Task: estimate the PET-MAD (a learned potential) result for a 2-fold supercell of the Cu Σ27(115) boundary doped interstitially with O at site 1.
Answer: segregation energy normalised per defect -0.9 eV, interfacial energy of the grain boundary 0.343 J m-2 and grain-boundary free volume 0.365 Å

Task: estimate the PET-MAD (a learned potential, grain ang: 18, relaxed ang: 14) result for a 3-fold supercell of the Σ11(113) copper grain boundary with carbon segregated to interstices 1 and 3.
Answer: segregation energy normalised per defect -0.523 eV, interfacial energy of the grain boundary -0.182 J m-2 and grain-boundary free volume 0.511 Å

Q: What does r2SCAN give for the Mo Σ5(310) GB with interstitial C (site 1) and substitutional C (compressed site)?
A: The segregation energy normalised per defect is -1.65 eV, the interfacial energy of the grain boundary is -1.53 J m-2 and the grain-boundary free volume is 0.995 Å.

Q: What does PET-MAD (a learned potential) give for a Σ17(530) Mo grain boundary doped interstitially with O at position 2?
A: The segregation energy normalised per defect is -2.24 eV, the interfacial energy of the grain boundary is 0.543 J m-2 and the grain-boundary free volume is 0.347 Å.

Q: What does PET-MAD (a learned potential) give for a Σ5 twist (100) grain boundary in Cu with its roomy atom taken out, in a 2-fold cell?
A: The segregation energy normalised per defect is 0.188 eV, the interfacial energy of the grain boundary is 1.16 J m-2 and the grain-boundary free volume is 0.452 Å.

Task: estimate the r2SCAN result for the Ru (101̄1) GB with C interstitials at sites 1 and 3.
Answer: segregation energy normalised per defect -0.453 eV, interfacial energy of the grain boundary -0.53 J m-2, grain-boundary free volume 1.04 Å and specific resistance γ_R 0.979 fΩ m²

Q: What does PET-MAD (a learned potential) give for a Σ13(510) grain boundary in Cu, second form, with S in hole 3?
A: The segregation energy normalised per defect is -0.616 eV, the interfacial energy of the grain boundary is 0.735 J m-2 and the grain-boundary free volume is 0.796 Å.

Q: What does r2SCAN give for the S-decorated Mo Σ5(310) grain boundary (one S atom in each of interstitial voids 1 and 2)?
A: The segregation energy normalised per defect is -2.45 eV, the grain-boundary free volume is 1.89 Å and the specific resistance γ_R is 2.292 fΩ m².